Simulation summary

PBEsol predicts that the Se_{As} defect (site 5 of 6) in Ga4PAs3 [Pm, monoclinic] (1 in 12) (remark: doubtful) has a substitution energy E_sub of 0.38 eV.
SG4 predicts that Cd substituting for Sr in tetragonal SrHfO3 [I4/mcm] (1 in 8) (remark: doubtful: the cell's symmetry or starting geometry may have kept it from a lower structure) has a substitution energy E_sub of 4.78 eV.
BEEF-vdW predicts that the I_{Te} defect (site 5 of 5) in Be3Zn3SeTe5 [P3m1, trigonal] (1 in 15) has a substitution energy E_sub of 1.25 eV.
r2SCAN+SOC gives V substituting for Nb (site 1 of 4) in Ta2Nb4As3P3 [Cm] (1 in 12) (remark: doubtful: it includes the strain energy of another functional's geometry) a substitution energy E_sub of 0.64 eV.